Computed values

1. monoclinic Al3BN4 [#8]: r2SCAN highest Γ-point phonon frequency without LO–TO splitting 849 cm⁻¹
2. Ba5Sb3 [P63/mcm]: r2SCAN highest Γ-point phonon frequency without LO–TO splitting 120 cm⁻¹, lowest optic-mode frequency ω_opt,min -8 cm⁻¹